Calculated properties

Formula  Symmetry  Case  Theory  Remark  Result
Si$_{3}$N$_{4}$(0001) (β phase) covered by NH$_{2}$ at 6.0 per nm² and NH at 6.0 per nm²  -  etch step (*N)2SiF2 + HF(g) + NH3(g) → (*N)SiF3 + *NH + NH3(g) (HF breaking the Si-N back bond, with NH3 as the proton's relay; once the site has reacted with 1 HF; the site also has a dative bond to *NH2), periodic surface cell, 1.50 nm² in area  r²SCAN+rVV10  -  length of the Si–F bond formed in the reaction, in the product geometry 1.68 angstrom; length of the N–H bond formed in the reaction, in the product geometry 1.01 angstrom
one substitutional Sb at a first-layer Ti site on Si/Ti-terminated TiSi$_{2}$(131) (C54 structure)  -  crystal axes a, b, c in order of increasing length  RPBE on rescaled rev-vdW-DF2 geometries  the same calculation in rev-vdW-DF2 missed its lab check on pure metals; metastable, as the impurity lies lower away from the site  energy change on replacing one titanium atom with antimony drawn from gaseous SbH$_{3}$ less 3/2 H$_{2}$, the removed atom going to solid titanium 0.23 eV; E$_{segr}$ from a like site at 4.6 Å depth to this site (negative if exothermic) -3.24 eV
gas-phase ligand exchange between SnCl$_{4}$ and SiH(CH$_{3}$)$_{3}$ to form SnHCl$_{3}$ and SiCl(CH$_{3}$)$_{3}$  -  -  ωB97X-D3(BJ)  -  r(Sn–Cl) of the reacting bond in the first reactant 2.28 angstrom; Mayer bond order of the reacting Sn-Cl bond in the first reactant 1.04; Sn Hirshfeld charge (first reactant) 0.56 e; second reactant's reacting Si–H bond length 1.49 angstrom; Mayer bond order of the reacting Si-H bond in the second reactant 0.94; Hirshfeld (stockholder) charge of silicon in the second reactant 0.36 e
β-Ga2O3  C2/m  Ge on Ga's site next to Mg on Ga's site, charge +1, spin 1/2, on the Ga site with 4 O at a mean 1.84 Å and the Ga site with 6 O at a mean 2.00 Å, about C1 symmetry, nucleus: Mg with 6 O at 1.99 to 2.11 Å, part of the defect, 2.1 Å from the atom with the most spin  r²SCAN on HSE06 geometries  -  C$_{Q}$(²⁵Mg) -4.25 MHz; spin-up minus spin-down electron count in the atom's Voronoi cell -0.003 electrons
a free-standing (100) film of 8 cation layers cut from tetragonal (P42/nmc) Hf0.5Zr0.5O2  -  indexed on a 3.6 × 3.6 × 5.2 Å cell, Hf and Zr in alternate planes, with 1 HF taken up on each face per 37 Å² cell  HSE06 on r²SCAN+rVV10 geometries  not checked against measurements; it may have no barrier to the lower form; sensitive to the arrangement of H; only metastable; the k-mesh can miss a band edge  ionization energy averaged over both surfaces 8.30 eV; electron affinity χ (two-surface average) 2.54 eV; calculated band gap (counting any surface states) 5.76 eV
a-InZnO (In:Zn = 5:1)  -  O atom (bonded to 3 In and 1 Zn at 1.94 to 2.27 Å), melt-quench model no. 7, without defects  LAK on r²SCAN geometries  such values missed their lab check; a learned potential made the glass  NQCC C_Q for ¹⁷O -2.83 MHz
OsSi  Pm-3m  free-standing 2.91 nm thick (110) film, 14 atomic layers, 300 K, current along [001], by projection on atomic spheres  DFT (r2SCAN)  -  relative contribution of atomic layer 7 from the top (osmium and silicon) to the ballistic conductance 5.2 %
bare amorphous Al$_{2}$O$_{3}$ surface  -  ligand transfer O* + NbCl5 → O-NbCl4* + Cl*, which hands Cl to a top Al atom (originally bonded to 3 O), periodic surface cell, 1.11 nm² in area  r²SCAN+rVV10  one patch of a glass that a learned potential made  interatomic Cl-Al distance in the activated complex (bond made by the reaction) 2.14 angstrom; interatomic Nb-O distance in the activated complex (bond made by the reaction) 2.73 angstrom; interatomic Nb-Cl distance in the activated complex (bond cleaved by the reaction) 3.38 angstrom; lower-bound estimate of the imaginary harmonic frequency at the transition state 43 cm^-1
ferroelectric LiNbO$_{3}$  -  Cd incorporated on the Li sublattice ($\mathrm{Cd_{Li}}$)  hybrid DFT (HSE06)  this method missed its lab check on levels  emission bandwidth at 300 K for hole capture by a center of charge 0 0.60 eV
wurtzite AlN  P63mc  vacancy of Al next to a vacancy of N, net spin 1 μB at charge +1 and 0 μB at charge 0, in a metastable form at charge 0  hybrid DFT (HSE06)  -  mass-weighted displacement ΔQ between charge states +1 and 0 1.22 amu^½ Å; maximum atomic displacement between charge states +1 and 0 0.11 angstrom
bismuth-doped diamond (Fd-3m, 3.12% of C sites substituted, 5.5×10²¹ cm⁻³)  -  periodic neutral impurities, r2SCAN lattice of the undoped host, spin-orbit coupling neglected  HSE06 on r²SCAN geometries  not checked against measurements; dopant states pin the Fermi level, so the carrier count is an estimate  E$_{F}$ − E$_{C}$ (rigid-band approximation, undoped host at the same electron concentration) 0.164 eV; rigid-band DOS at E$_{F}$ of the host at the same n-type carrier concentration 5.7e+21 per eV per cm³
a-InGaO (In:Ga = 2:1)  -  Ga atom (bonded to 5 O; 3.49 Å from the defect) at an O vacancy holding one H (charge +1; as H on metal; the missing O was bonded to 2 In and 1 Ga; nearest metals Ga at 1.9 Å, In at 2.3 Å, In at 2.6 Å, In at 3.2 Å and In at 3.4 Å)  DFT (r2SCAN)  not checked against measurements; a learned potential made the glass; without the cell's charged background, about 0.2 eV higher per unit of positive charge; with the core hole its sign may differ  initial-state contribution to the Ga 1s binding energy shift from the average over Ga atoms in the defect-free film 0.01 eV; initial-state contribution to the Ga 1s binding energy shift, referenced to the same atom with no defect present 0.07 eV
a-GaZnO (Ga:Zn = 1:1)  -  O atom (bonded to 2 Ga and 1 Zn; 3.02 Å from the defect) at an O vacancy holding two H (charge 0; as two H on metals; the missing O was bonded to 2 Ga and 1 Zn; nearest metals Ga at 1.7 Å, Ga at 2.0 Å, Zn at 2.4 Å, Zn at 3.0 Å and Zn at 3.3 Å)  LAK on r²SCAN geometries  such values missed their lab check; a learned potential made the glass; the sign means little, as η is near 1  NQCC C_Q for ¹⁷O -2.98 MHz
bixbyite In$_{2}$O$_{3}$  -  C-Ti pair ($\mathrm{C_{O}}$–$\mathrm{Ti_{In}}$), charge +2, spin 1/2, on the In site with 6 O at a mean 2.19 Å, about C1 symmetry, nucleus: In with 5 O at 2.13 to 2.22 Å and 1 C at 2.46 Å, 2.46 Å from the atom with the most spin  hybrid DFT (HSE06)  -  ¹¹⁵In nuclear quadrupole coupling constant 140 MHz; EFG asymmetry parameter η 0.71; spin-up minus spin-down electron count in the atom's Voronoi cell 0.048 electrons; spin-up minus spin-down s occupation in the atom's PAW sphere 0.012 electrons; p-orbital spin population in the atom's PAW sphere 0.021 electrons; d contribution to the site's PAW-sphere spin magnetisation 0.010 electrons
amorphous InGaZnO$_{4}$ cooled from the melt at 3 K/ps  -  Ga atom (bonded to 4 O; 3.79 Å from the defect) at interstitial H (charge +1; as a hydroxyl; nearest metals Ga at 2.5 Å, In at 2.7 Å, Ga at 2.9 Å, In at 3.1 Å and Zn at 3.1 Å)  HSE06 on r²SCAN geometries  such values missed their lab check; a learned potential made the glass  gallium-71 quadrupolar coupling C_Q 18.4 MHz
F on O's site in amorphous In-Ga-Zn oxide (In:Ga:Zn = 1:3:2)  -  at an O site originally bonded to Ga at 1.82 Å, Ga at 1.83 Å, Zn at 1.99 Å  HSE06 (relaxed in HSE06)  a learned potential made the glass; not checked against measurements; one site in one model  Fermi level, counted upwards from the conduction band minimum, at which the ion takes two electrons and parts into a neutral O vacancy and a distant ion (charge +1) -0.09 eV